According to r2SCAN ΔSCF on r2SCAN+rVV10 geometries, an O atom (bonded to C, and to Si of the surface) of intact adsorbed acetic acid on bare CoSi2(111), ending in a Si-Co-Si trilayer (coverage 0.91 per nm²) (remark: its lab check passed, but had no case like this; at best metastable, as a reacted form is lower) has a binding energy of the O 1s photoemission line (zero at the Fermi level, calibrated using one measured line) of 533.12 eV.
At the hybrid DFT (HSE06) level, a near-interface oxygen vacancy at SiO2/4H-SiC(1-100) (within a-SiO2, 3.2 Å beyond interface 2, first shell of 2 Si) (remark: one site in one model; one charge is only metastable; this method missed its lab check) shows a thermodynamic charge-state transition energy (+1/0) measured from the valence band top of 4H-SiC of -0.48 eV, an ε(+1/0) relative to the conduction band minimum of 4H-SiC, measured downward of 3.61 eV, a thermodynamic transition level ε(+1/0) relative to the valence band maximum of amorphous SiO2 of 1.94 eV and a (+1/0) charge transition level below the CBM of amorphous SiO2 of 5.54 eV.
According to PBE0-D3(BJ), gaseous Te(NiPr2)2 has a permanent electric dipole moment of 0.84 D, an ε_HOMO of -5.79 eV, a calculated ε_LUMO − ε_HOMO of 5.50 eV, a ZPE of 1021.7 kJ mol⁻¹, a S° at T = 298 K of 616 J/(mol K) and a harmonic IR peak position of the most intense band of 3122 cm⁻¹.
According to HSE06 on r2SCAN+rVV10 geometries, Ge:ZrO2 in the antipolar Pbca phase, 6.25 cation% Ge (epitaxial constraint: polar phase (111), biaxial strain +2%, orientation of lowest energy for this phase, 1 SQS, Zr30Ge2O64) (remark: not checked against measurements) has a calculated E_gap (counting any defect levels) of 4.8 eV.
At the B2GP-PLYP-D3(BJ)//ωB97X-D3(BJ) level, the gas-phase dissociation AsH2Ph → AsH2 + Ph (remark: not checked against measurements) shows a bond strength (BDE, 0 K) of 3.15 eV.
According to DFT (r2SCAN), Ti_i in β-silicon carbide (most stable configuration on the diffusion path) (remark: not checked against measurements) has a relaxation volume in charge state +4 with the Fermi level at the valence band maximum of 17.3 Å3 and a relaxation volume in charge state +4 with the Fermi level at the conduction band minimum of 15.5 Å3.
At the HSE06 ΔSCF on r2SCAN geometries level, an In atom (with a share of the trapped electrons; neighbours O at 2.14, 2.25, 2.26, 2.29 and 2.46 Å; nearest metal Zn at 2.69 Å; 1.94 Å from the defect) at an O vacancy (charge 0; the missing O was bonded to 1 In and 3 Zn; nearest metals Zn at 1.6 Å, Zn at 1.8 Å, In at 1.9 Å, Zn at 2.5 Å and Ga at 3.3 Å) in non-crystalline InGaZnO4 (remark: not checked against measurements; a learned potential made the glass) shows an In 3d BE shift vs. mean In BE of the defect-free film of -0.45 eV.
According to DFT-PBEsol, S substituting for Cu at the coincidence interface of Al-terminated θ-CuAl2(001) with TiN(001) (one solute atom per 0.72 nm², with TiN strained 0.3% and 0.3% to fit a 1:4 surface-cell match at 0° rotation) (remark: not checked against measurements; an idealized interface, with no sites tried inside the TiN; the solute relaxes over 1 Å off that site) has a lowest segregation energy, referenced to a substitutional site in bulk CuAl2 (negative values favour segregation) of -0.68 eV.
At the HSE06-D3(BJ)//r2SCAN+rVV10 level, the reaction Mo(CO)6 → Mo(CO)5* + CO on amorphous TiO2 with 4.1 OH/nm² (supercell area of 1.46 nm²) (remark: not checked against measurements; one patch of a glass that a learned potential made) shows a final-state energy with products adsorbed, relative to reactants at infinite separation of -0.15 eV, a reaction energy from the separated reactants to the separated products of 0.10 eV and a desorption energy of the gaseous by-product of 0.24 eV.
According to r2SCAN+rVV10, the reaction N-H* + Ru(EtCp)2 → N-Ru(EtCp)* + EtCpH (Ru(EtCp)2 = bis(ethylcyclopentadienyl)ruthenium) at a full inhibitor layer of butyltrihydroxysilane (bound by Si(nBu)(OH)3 + NH2* → SiC4H11O3* + NH3; 3.4 per nm²), less one molecule per cell, on a-Si3N4 with an areal density of 4.3 per nm² for NH2 and 4.3 per nm² for NH (supercell area of 1.16 nm²) (remark: not checked against measurements; its edge-sharing tetrahedra may be unusually reactive; one patch of a glass that a learned potential made; the reference layer relaxed to a lower form; the slab has a lower form) has a final-state energy with products adsorbed, relative to reactants at infinite separation of 1.67 eV.
According to r2SCAN-D4//PBE0-D3(BJ), the gas-phase reaction Zr(MeCp)(OMe)3 → Zr(MeCp)(OMe)2 + OMe (remark: not checked against measurements) has a bond strength as the dissociation enthalpy at T = 298 K of 421.8 kJ mol⁻¹.
According to r2SCAN ΔSCF on r2SCAN+rVV10 geometries, a Sn atom (bonded to 3 Cl, and to Ru of the surface) of intact adsorbed SnCl4 on RuAl(110) (clean surface) (areal coverage of 1.00 per square nanometer) (remark: not checked against measurements; partly dissociated, with a bond stretched by over 18%; at best metastable, as a reacted form is lower) has a work-function-corrected Sn 3d5/2 binding energy shift vs. Sn with 4 bonded Cl neighbours in SnCl4 vapour (Φ of the adsorbate-free surface added) of -4.37 eV, an initial-state Sn 3d5/2 binding energy shift (vs. Sn bound to 4 Cl in gaseous SnCl4, work function of the adsorbate-free surface added) of -1.57 eV and a final-state (FS) term of the Sn 3d5/2 CLS (ref. Sn bound to 4 Cl in SnCl4 gas, adsorbate-free surface WF added) of -2.80 eV.
At the ωB97M-V without VV10//ωB97X-D3(BJ) level, gaseous RuF(OH) (name: fluoro(hydroxo)ruthenium) (remark: not checked against measurements) shows a mean static electronic polarisability of 5.82 Å3.
At the B3LYP-D4/C-PCM level, the third transition state in the aqueous cleavage of the Si-N bond of Si(CH3)2(NH2)-NHSiH3 (a cluster model of SiCN) by HF2⁻ (3 further explicit waters, etchant at 1 mol/L, associative path; at this point: Si-N breaks and H transfer) shows a Si-N bond distance (bond to the leaving group) of 2.209 Å and an imaginary frequency magnitude of 674 cm⁻¹.
According to LDA on r2SCAN+rVV10 geometries, an Y_Hf–V_O pair at the 180° domain wall lying in the (010) plane of the polar o-phase (Pca2₁) of HfO2 (tetragonal order retained and polar layers in registry across the DW, defect charge +1, sites (0, 0, 0) and (0.25, -0.25, 0.25) of the nonpolar reference cell, O site coordination 3, 1 pair/53 Å² of DW, DW propagation by intra-tetrahedral O displacement) (remark: not checked against measurements; the wall slides freely from some places; uncorrected for its images' field, which can attract the wall) has an overall DW propagation barrier across the defect site (easier direction) of 0.722 eV and a largest overall uphill energy for the domain wall to get past the defect, harder of the two directions of 0.908 eV.
According to HSE06 + transition-state theory with a kT/h prefactor, a regular O atom near the interface of amorphous HfO2 on amorphous In2O3 (1.6 Å into the amorphous In2O3 from interface 2, total charge +1, reaction: O-H → H on another O, sought towards the channel's middle) (remark: one path at one site in one model; not checked against measurements) has a log10 of the backward rate constant in s⁻¹, including ZPE correction, at 125 °C of 7.2 and a log10 of the backward rate constant in s⁻¹, including ZPE correction, at 400 °C of 9.8.